Simulation summary

Within PBEsol+DMFT, L12 CrPt3 (#221) is found to have a largest long-lived d-shell local moment in the paramagnetic state of 3.355 μ_B and a largest equal-time local magnetic moment of any d shell of 3.637 μ_B.

A 2D sheet of Ni5AlSe2 (#139) (layer number N = 1) was studied in PBEsol+DMFT, where its largest long-lived d-shell local moment in the paramagnetic state equals 0.079 μ_B, its largest equal-time local magnetic moment of any d shell equals 1.020 μ_B and its quasiparticle mass enhancement factor m*/mb equals 1.401.

Within PBEsol+DMFT, Fe6Al2B (#189) is found to have a largest long-lived d-shell local moment in the paramagnetic state of 1.736 μ_B and a largest equal-time local magnetic moment of any d shell of 2.271 μ_B.

the HfMn2 (10-10) surface (#194) (4.2 Å thick) was studied in PBEsol+DMFT, where its largest long-lived d-shell local moment in the paramagnetic state equals 3.226 μ_B and its largest equal-time local magnetic moment of any d shell equals 3.447 μ_B.

Within PBEsol+DMFT, VPdS2 (#187) is found to have a largest long-lived d-shell local moment in the paramagnetic state of 0.308 μ_B, a largest equal-time local magnetic moment of any d shell of 1.814 μ_B and a quasiparticle mass enhancement factor m*/mb of 1.319.

Within PBEsol+DMFT, a (110) thin film of CrMnIrSi (~8 Å thick, outermost Cr replaced by V) is found to have a largest long-lived d-shell local moment in the paramagnetic state of 3.267 μ_B and a largest equal-time local magnetic moment of any d shell of 3.491 μ_B.

Oxygen substituting for fluorine in SrCrF4 (#140) (1 of 16 replaced) was studied in PBEsol+DMFT, where its largest long-lived d-shell local moment in the paramagnetic state equals 3.928 μ_B and its largest equal-time local magnetic moment of any d shell equals 3.965 μ_B.

the Y2Co2Ga (1 0 0) surface (#65) (3.7 Å thick) was studied in PBEsol+DMFT, where its largest long-lived d-shell local moment in the paramagnetic state equals 0.314 μ_B, its largest equal-time local magnetic moment of any d shell equals 1.442 μ_B and its quasiparticle mass enhancement factor m*/mb equals 1.365.

Molybdenum substituting for vanadium in MgVO2 (#141) (1 of 8 replaced) was studied in PBEsol+DMFT, where its largest long-lived d-shell local moment in the paramagnetic state equals 2.892 μ_B and its largest equal-time local magnetic moment of any d shell equals 2.971 μ_B.

The (010) surface of La2MnNiO6 (P21/c) (5.4 Å film) was studied in PBEsol+DMFT, where its largest long-lived d-shell local moment in the paramagnetic state equals 2.903 μ_B and its largest equal-time local magnetic moment of any d shell equals 3.110 μ_B.

Within PBEsol+DMFT, Ti3CoPd2 (#123) is found to have a largest long-lived d-shell local moment in the paramagnetic state of 0.335 μ_B and a largest equal-time local magnetic moment of any d shell of 1.686 μ_B.

Within PBEsol+DMFT, cadmium substituting for manganese in YMn2O6 (#162) (1 of 6 replaced) is found to have a largest long-lived d-shell local moment in the paramagnetic state of 2.654 μ_B and a largest equal-time local magnetic moment of any d shell of 2.953 μ_B.